Task: estimate the HSE06 hybrid DFT result for the La-Ti pair (LaZr–TiZr) in baddeleyite (ZrO₂) (in its lowest form at each charge) (remark: not checked against measurements).
Answer: trap level E_t − E_v (−/2−) 4.14 eV, pressure coefficient of the energy separation from the VBM up to the (-1/-2) level 13 meV/GPa and d[E_C − ε(-1/-2)]/dP -16 meV/GPa

Task: estimate the HSE06 hybrid DFT result for a vacancy of O in α-SnO (P4/nmm) (net spin 0 μB at charge +2 and 1 μB at charge +1) (remark: one charge is never the lowest (negative U); the carrier changes its orbital on the way; such barriers missed their lab check, and real ones can be far lower).
Answer: hole capture barrier E_b (classical, CCD, initial charge state q = +1) 0.04 eV

Q: What does HSE06 on r2SCAN+rVV10 geometries give for polar orthorhombic ZrO₂ (space group 29) with cation-site Be at 3.12% and compensating O vacancies on 1.56% of the O sublattice (clamped to the polar phase's (111) plane at 0% biaxial strain, in its own lowest orientation, one quasi-random Zr31BeO63 cell) (remark: not checked against measurements)?
A: The ΔE vs. polar Pca21 film is -0.1 meV per formula unit.

Task: estimate the B3LYP-D4/C-PCM with no outer waters result for the aqueous species Ce(C₄H₅O₆)(H₂O)₆³⁺ (dodecahedral, singlet, ligand bound by 1 alcohol O and 1 carboxyl O, protonated at alcohol O and carboxyl O ×2; ligand, in any protonation state: L-tartrate).
Answer: bond length from Ce to the ligand's alcohol O 2.066 angstrom, distance from the Ce center to the coordinated carboxyl oxygen 2.494 angstrom, d_min(Ce–OH2) 2.429 angstrom and longest Ce–OH2 bond length 2.513 angstrom